[HSE06] GaN, B–Be complex (BGa–BeGa), charge 0, spin 1/2, about Cs symmetry, nucleus: B with 4 N at 1.60 to 1.67 Å, part of the defect, 1.6 Å from the atom with the most spin: e²qQ/h for ¹¹B = 0.29 MHz, η = 0.30, spin density integrated over the atom's Voronoi cell = -0.013 electrons, Ns↑ − Ns↓ in the atom's PAW sphere = -0.005 electrons, PAW-sphere p spin population of the atom = -0.015 electrons
[HSE06] AlN, B–Ge complex (BAl–GeAl), charge 0, spin 1/2, about C1 symmetry, nucleus: B with 4 N at 1.58 to 1.69 Å, part of the defect, 3.14 Å from the atom with the most spin (remark: this charge is never the stable one): e²qQ/h for ¹¹B = -0.44 MHz, η = 0.88, spin density integrated over the atom's Voronoi cell = 0.022 electrons, Ns↑ − Ns↓ in the atom's PAW sphere = 0.005 electrons, PAW-sphere p spin population of the atom = 0.010 electrons
[HSE06] BN in F-43m, #216, C–H complex (C_{N}–H_{i}), charge -1, spin 1/2, about Cs symmetry, nucleus: B with 1 H at 1.39 Å, 2 N at 1.51 Å and 1 C at 1.52 Å, with the most spin (remark: this charge is never the stable one): e²qQ/h for ¹¹B = -1.22 MHz, η = 0.02, spin density integrated over the atom's Voronoi cell = 0.348 electrons, Ns↑ − Ns↓ in the atom's PAW sphere = 0.023 electrons, PAW-sphere p spin population of the atom = 0.274 electrons
[HSE06] 4H-SiC, B–Sc complex (BSi–ScSi), 4H polytype, charge -1, spin 1/2, on the hexagonal site of Si and the quasi-cubic site of Si, about Cs symmetry, nucleus: B with 4 C at 1.69 to 1.82 Å, part of the defect, 1.69 Å from the atom with the most spin: e²qQ/h for ¹¹B = -0.45 MHz, η = 0.84, spin density integrated over the atom's Voronoi cell = -0.007 electrons, Ns↑ − Ns↓ in the atom's PAW sphere = -0.005 electrons, PAW-sphere p spin population of the atom = -0.011 electrons